formula	system	functional	remark	Ge 3d5/2 BE (vs. E_vac of the adsorbate-free surface, one-point calibration to experiment) [eV]	Ge 3d5/2 core-level shift with respect to the substrate line [eV]	initial-state contribution to the substrate-referenced germanium 3d5/2 binding-energy shift [eV]	core-hole screening contribution to the Ge 3d5/2 BE shift relative to the substrate signal [eV]
clean Ge(100)-p(2×2) surface with asymmetric dimers	surface Ge atom (bonded to 3 Ge, and to W of the adsorbate; 0.2 Å below the adsorbate-free surface's top heavy atom) beside reacted W(CO)6 (split into C5O5W (on Ge) and CO (on Ge)), areal coverage of 0.78 per square nanometer	r2SCAN ΔSCF on r2SCAN+rVV10 geometries	its lab check passed, but had no case like this; a 3p hole stands in for the 3d one; other products may be lower	33.78	-0.02	-0.06	0.04